Simulation summary

According to PET-OMAD-S (machine-learned potential), RbScTe2 [P-3m1] has a minimum optical phonon frequency ω_min at the Γ point (imaginary modes negative) of 61.73 1/cm.

According to PBE0, InBiSe2 [R3m] has a calculated smallest direct gap of 1.355 eV.

At the mBJ level, SrCdO2 [R-3m] shows an effective mass of electrons of 0.38 m_e.

According to PBEsol, RhAuCu4 [F-43m] has a near-Fermi-level density of states (DOS, window half-width ≈ 0.2 eV) of 0.419 states/eV per atom, a Hill shear modulus of 65.36 GPa, a Hill-averaged Young's modulus of 175.6 GPa, an elastic stiffness c11 of 252.7 GPa, an elastic stiffness c12 of 153.3 GPa and an elastic stiffness c44 of 78.48 GPa.